Calculated properties

Calculations on aluminum substituting for gallium near the interface of amorphous Al₂O₃ on amorphous InGaZnO₄ (distance from interface 1 into the amorphous InGaZnO₄: 6.3 Å) with HISS (remark: one site in one model; shallow levels aren't counted) yield a stable charge across the gap of amorphous InGaZnO4 of 0.00 e.

Calculations on V_O + Cl near the interface of a-SiO₂ on a-InGaZnO₄ (model 2) (distance from interface 1 into the amorphous SiO₂: 5.7 Å) with HISS (remark: one site in one model; shallow levels aren't counted) yield a stable charge across the gap of amorphous InGaZnO4 of 1 e.

Calculations on O vacancy near the amorphous HfO₂/amorphous InGaZnO₄ interface (layer: amorphous HfO₂, distance from interface 1: 4.3 Å, bonded atoms: 3 Hf) with r²SCAN (remark: one site in one model; shallow levels aren't counted; a nearby site is lower; a lower state of another sort isn't counted; includes a wider rearrangement of the stack; a lower structure may be missing) yield a stable charge across the gap of amorphous InGaZnO4 of 2 e.